A neutral interstitial hydrogen atom in Pb2Ge5Si5 in No. 156 (36-atom host supercell, chemical potentials taken from the elemental phases) was studied in DFT (PBEsol), where its E_f equals 0.73 eV.

Within DFT (PBE), a neutral carbon vacancy (next to 3 Hf and 3 Ti) in Ti3Hf2C2N3 in No. 160 (40-atom host supercell, chemical potentials taken from the elemental phases) is found to have an E_f of 1.35 eV.

A neutral silicon interstitial in GeSi7 in No. 38 (32-atom supercell, Si-rich conditions) was studied in r2SCAN meta-GGA (remark: doubtful: it includes the strain energy of another functional's geometry), where its E_f equals 4.16 eV.

A neutral antimony vacancy in Ga3SbAs2 in No. 156 (24-atom host supercell, chemical potentials taken from the elemental phases) was studied in DFT (PBE), where its E_f equals 2.17 eV.

A neutral Sb vacancy (site 3 of 4) in Bi2Sb4Se2Te7 in P1 (30-atom cell, from the pure elements) was studied in PBE+D3(BJ) (remark: doubtful), where its E_f equals 1.84 eV.

Within WC, a neutral oxygen vacancy (next to 1 Si) in Zr2GeSiO8 in No. 82 (24-atom host supercell, chemical potentials taken from the elemental phases) (remark: doubtful: it includes the strain energy of another functional's geometry) is found to have an E_f of 5.84 eV.

A neutral nitrogen vacancy (site 2 of 8) in Ge3Si3N8 in No. 9 (28-atom host supercell, chemical potentials taken from the elemental phases) was studied in DFT-LDA (remark: doubtful: it includes the strain energy of another functional's geometry), where its E_f equals 5.26 eV.

A neutral oxygen vacancy (site 1 of 4) in LaYH2O4 in No. 6 (32-atom host supercell, chemical potentials taken from the elemental phases) was studied in SCAN (remark: doubtful: it includes the strain energy of another functional's geometry), where its E_f equals 7.21 eV.

Neutral antisite aluminum on the molybdenum sublattice in A15 Mo3Al (32-atom supercell, Mo-rich conditions) was studied in DFT (PBEsol), where its E_f equals 1.90 eV.

A neutral aluminum vacancy (next to 8 Al, 1 Nb, 1 Ti and 2 W) in TiNbW2Al12 in No. 139 (32-atom host supercell, chemical potentials taken from the elemental phases) was studied in r2SCAN meta-GGA, where its E_f equals 1.87 eV.

A neutral phosphorus vacancy in Ga4PAs3 in No. 160 (32-atom host supercell, chemical potentials taken from the elemental phases) was studied in PET-OMat-S (machine-learned potential), where its E_f equals 2.96 eV.

Within DFT (PBE), a neutral Si vacancy (next to 1 Co and 3 Ni) in CoNiSi4 in Imma (24-atom cell, from the pure elements) is found to have an E_f of 1.91 eV.

Within DFT (PBEsol), neutral antisite zinc on the titanium sublattice in CsCl-type TiZn (32-atom supercell, Ti-rich conditions) is found to have an E_f of 1.04 eV.

Within PET-OMat-S+D3(BJ) (machine-learned potential), a neutral nitrogen vacancy (site 1 of 2) in β-Ge3N4 (28-atom supercell, Ge-rich conditions) is found to have an E_f of 2.23 eV.

A neutral scandium vacancy (site 1 of 2) in YSc2InN4 in No. 160 (32-atom host supercell, chemical potentials taken from the elemental phases) was studied in DFT (PBEsol), where its E_f equals 9.76 eV.

A neutral interstitial hydrogen atom in La2NiSi3 in No. 187 (24-atom host supercell, chemical potentials taken from the elemental phases) was studied in DFT-LDA, where its E_f equals -0.65 eV.

Within PET-OMat-S+D3(BJ) (machine-learned potential), a neutral indium vacancy in InN in No. 216 (32-atom supercell, N-rich conditions) is found to have an E_f of 6.46 eV.

Neutral antisite aluminum on the arsenic sublattice (next to 3 Al and 1 Ga) in Ga2AlPAs2 in No. 156 (24-atom host supercell, chemical potentials taken from the elemental phases) was studied in r2SCAN meta-GGA (remark: doubtful: it includes the strain energy of another functional's geometry), where its E_f equals 3.37 eV.

A neutral gold vacancy in aurostibite (AuSb2) (24-atom supercell, Au-rich conditions) was studied in DFT (PBE), where its E_f equals 1.31 eV.

A neutral aluminum vacancy (site 2 of 2) in In3Al2As5 in No. 160 (40-atom host supercell, chemical potentials taken from the elemental phases) was studied in r2SCAN+rVV10, where its E_f equals 3.88 eV.

A neutral C vacancy (site 4 of 4) in CaMgC4 in Cm (24-atom cell, from the pure elements) was studied in DFT (PBEsol) (remark: doubtful: it includes the strain energy of another functional's geometry), where its E_f equals 2.69 eV.

Within SevenNet-l3i5 (machine-learned potential), a neutral nitrogen vacancy (site 2 of 4) in Zn2GeSiN4 in No. 7 (32-atom host supercell, chemical potentials taken from the elemental phases) is found to have an E_f of 3.48 eV.

A neutral molybdenum vacancy in molybdenite (MoS2) in No. 194 (24-atom supercell at +1% equibiaxial strain parallel to (0001), Mo-rich growth conditions) was studied in DFT-LDA (remark: doubtful: it includes the strain energy of another functional's geometry), where its E_f equals 7.07 eV.

Within DFT (PBEsol), neutral antisite gallium on the tantalum sublattice in GaTaC2 in No. 160 (28-atom host supercell, chemical potentials taken from the elemental phases) (remark: doubtful: it includes the strain energy of another functional's geometry) is found to have an E_f of 3.22 eV.

A neutral germanium vacancy in GeC3 in No. 115 (32-atom supercell, C-rich conditions) was studied in DFT (PBEsol), where its E_f equals 4.56 eV.

Neutral antisite selenium on the germanium sublattice (next to 2 S and 1 Se) in a sheet of Ge2SSe (32-atom host supercell, chemical potentials taken from the elemental phases) was studied in r2SCAN meta-GGA (remark: doubtful: it includes the strain energy of another functional's geometry), where its E_f equals 1.72 eV.

A neutral oxygen vacancy in Sc2CO in No. 166 (28-atom host supercell, chemical potentials taken from the elemental phases) was studied in SevenNet-0 (machine-learned potential), where its E_f equals 6.12 eV.

Within rSCAN, a neutral S interstitial in Pb3Sn2S5 in C2/m (30-atom cell, from the pure elements) (remark: doubtful: it includes the strain energy of another functional's geometry) is found to have an E_f of 1.02 eV.

Within r2SCAN meta-GGA, a neutral phosphorus interstitial in Y2PCl3 in No. 123 (24-atom host supercell, chemical potentials taken from the elemental phases) is found to have an E_f of 2.88 eV.

Within r2SCAN meta-GGA, a neutral interstitial lithium atom in In2AlGaS6 in No. 146 (30-atom host supercell, chemical potentials taken from the elemental phases) (remark: doubtful: it includes the strain energy of another functional's geometry) is found to have an E_f of -0.73 eV.

Within DFT (PBEsol), a neutral nitrogen vacancy (site 3 of 6) in In2Ga3AlN6 in No. 156 (48-atom host supercell, chemical potentials taken from the elemental phases) is found to have an E_f of 2.62 eV.

Within PET-OMat-S (machine-learned potential), a neutral O vacancy in hexagonal LiO in P63/mmc (32-atom cell, Li-rich) is found to have an E_f of -2.04 eV.